First-principles data

- Cs2MnInCl6 (space group R-3m): r2SCAN+U+rVV10 shifted to the HSE06 gap direct absorption onset at α = 10 μm⁻¹ 1.82 eV, maximum theoretical PV efficiency for a 0.5-micrometer-thick absorber (direct absorption only) 7.6 %
- Rb2PdI2Cl4 (space group I4/mmm, no. 139): r2SCAN+rVV10 shifted to the HSE06 gap direct absorption onset at α = 10 μm⁻¹ 1.70 eV, maximum theoretical PV efficiency for a 0.5-micrometer-thick absorber (direct absorption only) 23.0 %
- YF3 (space group Pm-3m, no. 221): r2SCAN shifted to the HSE06 gap direct absorption onset at α = 10 μm⁻¹ 10.50 eV, direct optical absorption coefficient α at λ = 589 nm 0.00 per μm, maximum theoretical PV efficiency for a 0.5-micrometer-thick absorber (direct absorption only) 0.0 %
- Hf3GeO8 (space group P-43m, no. 215): r2SCAN shifted to the HSE06 gap direct absorption onset at α = 10 μm⁻¹ 7.18 eV, direct optical absorption coefficient α at λ = 589 nm 0.00 per μm, maximum theoretical PV efficiency for a 0.5-micrometer-thick absorber (direct absorption only) 0.0 %
- K4SrNp3O12 (space group Im-3m, no. 229): r2SCAN shifted to the HSE06 gap direct absorption onset at α = 10 μm⁻¹ 4.51 eV, direct optical absorption coefficient α at λ = 589 nm 0.00 per μm, maximum theoretical PV efficiency for a 0.5-micrometer-thick absorber (direct absorption only) 0.0 %
- K2CdPdF6 (space group Fm-3m, no. 225): r2SCAN shifted to the HSE06 gap direct absorption onset at α = 10 μm⁻¹ 4.05 eV, direct optical absorption coefficient α at λ = 589 nm 0.00 per μm, maximum theoretical PV efficiency for a 0.5-micrometer-thick absorber (direct absorption only) 0.6 %
- Rb2LiLuCl6 (space group Fm-3m, no. 225): r2SCAN+rVV10 shifted to the HSE06 gap direct absorption onset at α = 10 μm⁻¹ 7.05 eV, direct optical absorption coefficient α at λ = 589 nm 0.00 per μm, maximum theoretical PV efficiency for a 0.5-micrometer-thick absorber (direct absorption only) 0.0 %
- KI (space group Pm-3m): r2SCAN shifted to the HSE06 gap+SOC direct absorption onset at α = 10 μm⁻¹ 5.50 eV, direct optical absorption coefficient α at λ = 589 nm 0.00 per μm, maximum theoretical PV efficiency for a 0.5-micrometer-thick absorber (direct absorption only) 0.0 %